DFT results

PBEsol run on BSbO4 (F-43m, No. 216) finished: bulk modulus B_0 = 126 GPa
PET-OMat-S (machine-learned potential) run on Ga5As4Sb (I-4m2, No. 119) finished: bulk modulus B_0 = 56 GPa
LDA run on ScInPbBr6 (P312, No. 149) finished: bulk modulus B_0 = 23 GPa
PBEsol run on WNi6Sn (P4/mmm) finished: bulk modulus B_0 = 218 GPa